| Compound | Space group | Case | Theory | ¹³C isotropic hyperfine parameter a_iso [MHz] | b(¹³C) (where A∥ = a + 2b) [MHz] | Voronoi spin population of the atom [electrons] |
|---|---|---|---|---|---|---|
| C | No. 227 | nearest-neighbor O_C–Be_C pair, charge -1, spin 1/2, about Cs symmetry, nucleus: C with 3 C at 1.48 to 1.49 Å, with the most spin | DD-PBE0 on HSE06 geometries | 153 | 78.2 | 0.661 |
| 4H-SiC | - | nearest-neighbor Ti_Si–Be_Si pair, 4H polytype, charge 0, spin 1, on the hexagonal site of Si and the quasi-cubic site of Si, about Cs symmetry, nucleus: C with 1 Be at 1.79 Å and 3 Si at 1.87 to 1.88 Å, 3.16 Å from the atom with the most spin | DD-PBE0 on HSE06 geometries | 5.13 | 3.13 | 0.076 |